Simulation summary

Ce3Ni6Ga5 (Immm) by DFT-r2SCAN -> average volume per atom 16 Å³ per atom